Task: estimate the PBEsol ΔSCF on r2SCAN+rVV10 geometries result for a surface O atom (bonded to 3 Al, and to In of the adsorbate; 1.8 Å below the adsorbate-free surface's top heavy atom) beside intact adsorbed InCl3 on am-Al2O3 with a surface OH concentration of 7.2 per nm² (adsorbed at an areal density of 0.90/nm²) (remark: its lab check passed, but had no case like this; one small patch, and a learned potential made the glass; the surface is metastable, as it has a lower form; a bond of the surface opens).
Answer: O 1s XPS binding energy referred to the vacuum level of the surface before adsorption and calibrated to a single measured peak 535.98 eV and ΔE_B(O 1s) relative to the substrate line -0.06 eV

Q: What does HSE06 ΔSCF on r2SCAN+rVV10 geometries give for a surface O atom (bonded to Si, and to Mo of the adsorbate; 0.2 Å above the adsorbate-free surface's top heavy atom) beside the adsorbed product of the step O-H* + Mo(NtBu)2(NMe2)2 → O-Mo(NtBu)(NHtBu)(NMe2)2* on α-cristobalite SiO2(101) surface with 4.9 single silanol groups per nm² (adsorbed at an areal density of 0.61/nm²) (remark: its lab check passed, but had no case like this; the product may have lower forms)?
A: The O 1s XPS binding energy referred to the vacuum level of the surface before adsorption and calibrated to a single measured peak is 535.60 eV and the ΔE_B(O 1s) relative to the substrate line is -2.35 eV.